Relaxed structures from a DFT study of these cases, among others:
- a parallel bilayer of CdI2-type ZnBr2 on PtSe2 in AbC AbC stacking; sites lettered from the bottom, anions in capitals, strained to a common lattice
- a parallel bilayer of CdI2-type ZnBr2 on PtSe2 in AbC BcA stacking; sites lettered from the bottom, anions in capitals, strained to a common lattice
- a parallel bilayer of CdI2-type ZnBr2 on PtSe2 midway between AbC AbC and AbC BcA stacking; sites lettered from the bottom, anions in capitals, strained to a common lattice
- a parallel bilayer of CdI2-type ZnBr2 on PtSe2 in AbC CaB stacking; sites lettered from the bottom, anions in capitals, strained to a common lattice
- a parallel bilayer of CdI2-type ZnBr2 on PtSe2 sliding from AbC AbC to AbC BcA stacking; sites lettered from the bottom, anions in capitals, strained to a common lattice
- a parallel bilayer of CdI2-type ZnBr2 on PtSe2 with its upper layer shifted 1/6 of the cell's long diagonal from AbC CaB stacking; sites lettered from the bottom, anions in capitals, strained to a common lattice
- a parallel bilayer of CdI2-type ZnBr2 on PtSe2 with its upper layer shifted 5/12 of the cell's long diagonal from AbC CaB stacking; sites lettered from the bottom, anions in capitals, strained to a common lattice
- a parallel bilayer of CdI2-type ZnBr2 on PtSe2 with its upper layer shifted 7/12 of the cell's long diagonal from AbC CaB stacking; sites lettered from the bottom, anions in capitals, strained to a common lattice

They can include metastable forms, forms that only their symmetry keeps from distorting, and reference structures, such as a clean host or a free molecule. Many lattices were held, and may come from another functional.

A free-standing sheet (2 Br, 1 Pt, 2 Se and 1 Zn atoms), relaxed in r2SCAN+rVV10:
6
Lattice="3.2048 -1.8503 0 3.2048 1.8503 0 0 0 23" pbc="T T F"
Se 0 0 6.758
Pt 2.137 0 8.077
Se 4.273 0 9.397
Br 4.273 0 13.264
Zn 0 0 14.754
Br 2.137 0 16.242

A free-standing sheet (2 Br, 1 Pt, 2 Se and 1 Zn atoms), relaxed in r2SCAN+rVV10 with the layers' lateral shift held:
6
Lattice="3.2048 -1.8503 0 3.2048 1.8503 0 0 0 23" pbc="T T F"
Se 0.001 0 6.894
Pt 2.138 0 8.213
Se 4.271 0 9.532
Br 5.361 0 13.128
Zn 1.062 0 14.618
Br 3.191 0 16.107

A free-standing sheet (2 Br, 1 Pt, 2 Se and 1 Zn atoms), relaxed in r2SCAN+rVV10:
6
Lattice="3.2048 -1.8503 0 3.2048 1.8503 0 0 0 23" pbc="T T F"
Se 0 0 7.078
Pt 2.137 0 8.4
Se 4.273 0 9.716
Br 0 0 12.944
Zn 2.137 0 14.433
Br 4.273 0 15.922

A free-standing sheet (2 Br, 1 Pt, 2 Se and 1 Zn atoms), relaxed in r2SCAN+rVV10 with the layers' lateral shift held:
6
Lattice="3.2048 -1.8503 0 3.2048 1.8503 0 0 0 23" pbc="T T F"
Se 0 0 7.043
Pt 2.136 0 8.363
Se 4.274 0 9.68
Br 0.524 0 12.98
Zn 2.674 0 14.469
Br 4.814 0 15.957

A free-standing sheet (2 Br, 1 Pt, 2 Se and 1 Zn atoms), relaxed in r2SCAN+rVV10 with the layers' lateral shift held:
6
Lattice="3.2048 -1.8503 0 3.2048 1.8503 0 0 0 23" pbc="T T F"
Se 0 0 7.016
Pt 2.136 0 8.336
Se 4.273 0 9.654
Br 1.065 0 13.006
Zn 3.206 0 14.496
Br 5.343 0 15.984

A free-standing sheet (2 Br, 1 Pt, 2 Se and 1 Zn atoms), relaxed in r2SCAN+rVV10 with the layers' lateral shift held:
6
Lattice="3.2048 -1.8503 0 3.2048 1.8503 0 0 0 23" pbc="T T F"
Se 0.001 0 7.044
Pt 2.136 0 8.364
Se 4.272 0 9.682
Br 1.606 0 12.979
Zn 3.738 0 14.468
Br 5.873 0 15.956

A free-standing sheet (2 Br, 1 Pt, 2 Se and 1 Zn atoms), relaxed in r2SCAN+rVV10:
6
Lattice="3.2048 -1.8503 0 3.2048 1.8503 0 0 0 23" pbc="T T F"
Se 0 0 7.074
Pt 2.137 0 8.394
Se 4.273 0 9.712
Br 2.137 0 12.948
Zn 4.273 0 14.437
Br 0 0 15.926

A free-standing sheet (2 Br, 1 Pt, 2 Se and 1 Zn atoms), relaxed in r2SCAN+rVV10 with the layers' lateral shift held:
6
Lattice="3.2048 -1.8503 0 3.2048 1.8503 0 0 0 23" pbc="T T F"
Se 6.408 0 6.895
Pt 2.136 0 8.215
Se 4.275 0 9.534
Br 3.187 0 13.127
Zn 5.347 0 14.617
Br 1.08 0 16.105

A free-standing sheet (2 Br, 1 Pt, 2 Se and 1 Zn atoms), relaxed in rev-vdW-DF2:
6
Lattice="3.2256 -1.8623 0 3.2256 1.8623 0 0 0 23" pbc="T T F"
Se 0 0 6.776
Pt 2.15 0 8.1
Se 4.301 0 9.424
Br 4.301 0 13.221
Zn 0 0 14.725
Br 2.15 0 16.225

A free-standing sheet (2 Br, 1 Pt, 2 Se and 1 Zn atoms), relaxed in rev-vdW-DF2 with the layers' lateral shift held:
6
Lattice="3.2256 -1.8623 0 3.2256 1.8623 0 0 0 23" pbc="T T F"
Se 0.001 0 6.912
Pt 2.152 0 8.237
Se 4.298 0 9.56
Br 5.4 0 13.085
Zn 1.068 0 14.589
Br 3.209 0 16.089

A free-standing sheet (2 Br, 1 Pt, 2 Se and 1 Zn atoms), relaxed in rev-vdW-DF2:
6
Lattice="3.2256 -1.8623 0 3.2256 1.8623 0 0 0 23" pbc="T T F"
Se 0 0 7.112
Pt 2.15 0 8.439
Se 4.301 0 9.758
Br 0 0 12.886
Zn 2.15 0 14.388
Br 4.301 0 15.888

A free-standing sheet (2 Br, 1 Pt, 2 Se and 1 Zn atoms), relaxed in rev-vdW-DF2 with the layers' lateral shift held:
6
Lattice="3.2256 -1.8623 0 3.2256 1.8623 0 0 0 23" pbc="T T F"
Se 0 0 7.069
Pt 2.149 0 8.395
Se 4.302 0 9.716
Br 0.522 0 12.928
Zn 2.693 0 14.432
Br 4.848 0 15.932

A free-standing sheet (2 Br, 1 Pt, 2 Se and 1 Zn atoms), relaxed in rev-vdW-DF2 with the layers' lateral shift held:
6
Lattice="3.2256 -1.8623 0 3.2256 1.8623 0 0 0 23" pbc="T T F"
Se 0 0 7.044
Pt 2.15 0 8.37
Se 4.301 0 9.692
Br 1.07 0 12.953
Zn 3.228 0 14.456
Br 5.379 0 15.956

A free-standing sheet (2 Br, 1 Pt, 2 Se and 1 Zn atoms), relaxed in rev-vdW-DF2 with the layers' lateral shift held:
6
Lattice="3.2256 -1.8623 0 3.2256 1.8623 0 0 0 23" pbc="T T F"
Se 0.001 0 7.06
Pt 2.15 0 8.385
Se 4.3 0 9.708
Br 1.616 0 12.937
Zn 3.763 0 14.441
Br 5.911 0 15.94

A free-standing sheet (2 Br, 1 Pt, 2 Se and 1 Zn atoms), relaxed in rev-vdW-DF2:
6
Lattice="3.2256 -1.8623 0 3.2256 1.8623 0 0 0 23" pbc="T T F"
Se 0 0 7.096
Pt 2.15 0 8.421
Se 4.301 0 9.744
Br 2.15 0 12.901
Zn 4.301 0 14.404
Br 0 0 15.904

A free-standing sheet (2 Br, 1 Pt, 2 Se and 1 Zn atoms), relaxed in rev-vdW-DF2 with the layers' lateral shift held:
6
Lattice="3.2256 -1.8623 0 3.2256 1.8623 0 0 0 23" pbc="T T F"
Se 6.45 0 6.91
Pt 2.15 0 8.234
Se 4.303 0 9.558
Br 3.204 0 13.087
Zn 5.383 0 14.591
Br 1.09 0 16.091

A free-standing sheet (2 Br, 1 Pt, 2 Se and 1 Zn atoms), relaxed in optB86b-vdW:
6
Lattice="3.2208 -1.8595 0 3.2208 1.8595 0 0 0 23" pbc="T T F"
Se 0 0 6.778
Pt 2.147 0 8.104
Se 4.294 0 9.431
Br 4.294 0 13.219
Zn 0 0 14.723
Br 2.147 0 16.223

A free-standing sheet (2 Br, 1 Pt, 2 Se and 1 Zn atoms), relaxed in optB86b-vdW with the layers' lateral shift held:
6
Lattice="3.2208 -1.8595 0 3.2208 1.8595 0 0 0 23" pbc="T T F"
Se 0.001 0 6.913
Pt 2.149 0 8.24
Se 4.292 0 9.565
Br 5.392 0 13.085
Zn 1.066 0 14.588
Br 3.204 0 16.088

A free-standing sheet (2 Br, 1 Pt, 2 Se and 1 Zn atoms), relaxed in optB86b-vdW:
6
Lattice="3.2208 -1.8595 0 3.2208 1.8595 0 0 0 23" pbc="T T F"
Se 0 0 7.109
Pt 2.147 0 8.438
Se 4.294 0 9.759
Br 0 0 12.89
Zn 2.147 0 14.391
Br 4.294 0 15.891

A free-standing sheet (2 Br, 1 Pt, 2 Se and 1 Zn atoms), relaxed in optB86b-vdW with the layers' lateral shift held:
6
Lattice="3.2208 -1.8595 0 3.2208 1.8595 0 0 0 23" pbc="T T F"
Se 0 0 7.067
Pt 2.146 0 8.395
Se 4.296 0 9.718
Br 0.522 0 12.931
Zn 2.689 0 14.434
Br 4.841 0 15.934

A free-standing sheet (2 Br, 1 Pt, 2 Se and 1 Zn atoms), relaxed in optB86b-vdW with the layers' lateral shift held:
6
Lattice="3.2208 -1.8595 0 3.2208 1.8595 0 0 0 23" pbc="T T F"
Se 0 0 7.043
Pt 2.146 0 8.37
Se 4.295 0 9.694
Br 1.069 0 12.956
Zn 3.223 0 14.458
Br 5.371 0 15.958

A free-standing sheet (2 Br, 1 Pt, 2 Se and 1 Zn atoms), relaxed in optB86b-vdW with the layers' lateral shift held:
6
Lattice="3.2208 -1.8595 0 3.2208 1.8595 0 0 0 23" pbc="T T F"
Se 0.001 0 7.059
Pt 2.147 0 8.386
Se 4.293 0 9.711
Br 1.613 0 12.939
Zn 3.757 0 14.442
Br 5.902 0 15.941

A free-standing sheet (2 Br, 1 Pt, 2 Se and 1 Zn atoms), relaxed in optB86b-vdW:
6
Lattice="3.2208 -1.8595 0 3.2208 1.8595 0 0 0 23" pbc="T T F"
Se 0 0 7.091
Pt 2.147 0 8.418
Se 4.294 0 9.743
Br 2.147 0 12.908
Zn 4.294 0 14.41
Br 0 0 15.909

A free-standing sheet (2 Br, 1 Pt, 2 Se and 1 Zn atoms), relaxed in optB86b-vdW with the layers' lateral shift held:
6
Lattice="3.2208 -1.8595 0 3.2208 1.8595 0 0 0 23" pbc="T T F"
Se 6.44 0 6.912
Pt 2.146 0 8.238
Se 4.297 0 9.564
Br 3.2 0 13.086
Zn 5.374 0 14.589
Br 1.088 0 16.089

A free-standing sheet (2 Br, 1 Pt, 2 Se and 1 Zn atoms), relaxed in LDA:
6
Lattice="3.1772 -1.8343 0 3.1772 1.8343 0 0 0 23" pbc="T T F"
Se 0 0 6.872
Pt 2.118 0 8.173
Se 4.236 0 9.475
Br 4.236 0 13.211
Zn 0 0 14.671
Br 2.118 0 16.128

A free-standing sheet (2 Br, 1 Pt, 2 Se and 1 Zn atoms), relaxed in LDA with the layers' lateral shift held:
6
Lattice="3.1772 -1.8343 0 3.1772 1.8343 0 0 0 23" pbc="T T F"
Se 0.001 0 7.008
Pt 2.119 0 8.31
Se 4.235 0 9.611
Br 5.312 0 13.075
Zn 1.054 0 14.536
Br 3.166 0 15.993

A free-standing sheet (2 Br, 1 Pt, 2 Se and 1 Zn atoms), relaxed in LDA:
6
Lattice="3.1772 -1.8343 0 3.1772 1.8343 0 0 0 23" pbc="T T F"
Se 0 0 7.241
Pt 2.118 0 8.545
Se 4.236 0 9.843
Br 0 0 12.841
Zn 2.118 0 14.303
Br 4.236 0 15.759

A free-standing sheet (2 Br, 1 Pt, 2 Se and 1 Zn atoms), relaxed in LDA with the layers' lateral shift held:
6
Lattice="3.1772 -1.8343 0 3.1772 1.8343 0 0 0 23" pbc="T T F"
Se 0 0 7.192
Pt 2.117 0 8.495
Se 4.237 0 9.794
Br 0.516 0 12.891
Zn 2.652 0 14.352
Br 4.774 0 15.809

A free-standing sheet (2 Br, 1 Pt, 2 Se and 1 Zn atoms), relaxed in LDA with the layers' lateral shift held:
6
Lattice="3.1772 -1.8343 0 3.1772 1.8343 0 0 0 23" pbc="T T F"
Se 0.001 0 7.16
Pt 2.117 0 8.462
Se 4.236 0 9.763
Br 1.055 0 12.923
Zn 3.179 0 14.384
Br 5.298 0 15.84

A free-standing sheet (2 Br, 1 Pt, 2 Se and 1 Zn atoms), relaxed in LDA with the layers' lateral shift held:
6
Lattice="3.1772 -1.8343 0 3.1772 1.8343 0 0 0 23" pbc="T T F"
Se 0.001 0 7.182
Pt 2.118 0 8.484
Se 4.235 0 9.785
Br 1.591 0 12.9
Zn 3.706 0 14.363
Br 5.823 0 15.818

A free-standing sheet (2 Br, 1 Pt, 2 Se and 1 Zn atoms), relaxed in LDA:
6
Lattice="3.1772 -1.8343 0 3.1772 1.8343 0 0 0 23" pbc="T T F"
Se 0 0 7.222
Pt 2.118 0 8.524
Se 4.236 0 9.825
Br 2.118 0 12.861
Zn 4.236 0 14.323
Br 0 0 15.779

A free-standing sheet (2 Br, 1 Pt, 2 Se and 1 Zn atoms), relaxed in LDA with the layers' lateral shift held:
6
Lattice="3.1772 -1.8343 0 3.1772 1.8343 0 0 0 23" pbc="T T F"
Se 6.353 0 7.011
Pt 2.117 0 8.312
Se 4.238 0 9.614
Br 3.163 0 13.072
Zn 5.3 0 14.533
Br 1.069 0 15.99

A free-standing sheet (2 Br, 1 Pt, 2 Se and 1 Zn atoms), relaxed in r2SCAN+rVV10 with the layers' lateral shift held:
6
Lattice="3.2048 -1.8503 0 3.2048 1.8503 0 0 0 23" pbc="T T F"
Se 3.205 1.849 6.96
Pt 2.136 -0.001 8.279
Se 4.273 0.003 9.598
Br 1.065 0.448 13.062
Zn 3.206 0.467 14.552
Br 5.343 0.473 16.041
